PBEsol with spin-orbit coupling, self-consistent run on Ir₂MnAl (space group R3̄m, No. 166) finished: MAE per unit volume K from self-consistent PBEsol calculations = 9.96 MJ/m³, MCA energy per magnetic atom in PBEsol with self-consistent spin-orbit coupling = 3.407 meV